We ran r²SCAN+rVV10 with HSE06 band edges on Ag substituting for Ge (Ag(Ge)) in Ge4 S1 Se3 in P-1, #2 (an ordered alloy, on the 2i site with 1 S + 2 Se neighbours at a mean 2.53 Å, in the growth that favours it most, with chemical potentials relative to the elements of 0 eV for Ag and 0 eV for Ge) (remark: not checked against measurements) and found that its formation energy (charge -1, Fermi level at VBM) is 1.00 eV and its energy of defect formation with the Fermi level at the gap centre is 0.27 eV.
When Sc substituting for Zn (Sc(Zn)) in Mg1 Se4 Zn3 in P-43m, #215 (an ordered alloy, in the growth that favours it most, with chemical potentials relative to the elements of -2.4 eV for Sc and 0 eV for Zn) is calculated with r²SCAN with HSE06 band edges (remark: not checked against measurements), the formation energy (charge +1, Fermi level at VBM) is -0.82 eV, the formation energy (charge -1, Fermi level at VBM) is 4.83 eV and the energy of defect formation with the Fermi level at the gap centre is 0.50 eV.
We ran r²SCAN+rVV10 with HSE06 band edges on Ni substituting for As (Ni(As)) in monoclinic As2Se3 (on the 4e site with 3 Se neighbours at a mean 2.42 Å, in the growth that favours it most, with chemical potentials relative to the elements of -0.76 eV for Ni and -0.11 eV for As) (remark: the defect may not keep this charge in a larger cell; not checked against measurements) and found that its formation energy (charge +2, Fermi level at VBM) is 1.52 eV.